Formula	Space group	Method	Result
hexagonal ordered Ti₂Ga₀.₅Al₀.₅O	P6̄m2, No. 187	DFT-r2SCAN	reflectance (450 nm) 52 %; reflectance (550 nm) 56 %; reflectance (633 nm) 59 %; reflectance (650 nm) 59 %
La2PdPtSi4	Amm2	DFT-r2SCAN	elastic constant (C11) 195 GPa; elastic constant (C12) 67.8 GPa; elastic constant (C13) 87.9 GPa; elastic constant (C22) 182 GPa; elastic constant (C23) 88.2 GPa; elastic constant (C33) 197 GPa
monoclinic RbAm₂SbS₈	Cm, No. 8	r2SCAN+rVV10	field gradient Vzz (Rb) 2.59 ×10²¹ V/m²; field gradient's asymmetry (Rb) 0.60; quadrupole coupling size (Rb) 8.35 MHz; highest NQR line (Rb) 4.42 MHz; field gradient Vzz (Sb) -17.9 ×10²¹ V/m²; field gradient's asymmetry (Sb) 0.69
orthorhombic SrAu₂Si	Cmcm, No. 63	DFT-r2SCAN	states at the Fermi level per eV per atom of its element (Sr 4d) 0.40; states at the Fermi level per eV per atom of its element (Au 5d) 0.075; states at the Fermi level per eV per atom of its element (Si 3p) 0.41
PaRuV2O8	Cmmm	r2SCAN+U	nearest neighbours (V–O) 1.88 Å; nearest neighbours (Ru–O) 2.01 Å; nearest neighbours (Pa–O) 2.11 Å
tetragonal YbB₄ (ytterbium tetraboride)	P4/mbm, No. 127	DFT-r2SCAN	mean Bader basin volume (Yb) 14.1 Å³; mean Bader basin volume (B) 9.1 Å³
monoclinic BiP (bismuth phosphide)	C2/m, No. 12	r2SCAN+rVV10	states at Fermi level with spin-orbit coupling 0.28 per eV per atom
tetragonal PtCuAu₆	P4/mmm, No. 123	DFT-r2SCAN	calculated band gap with spin-orbit coupling 0.00 eV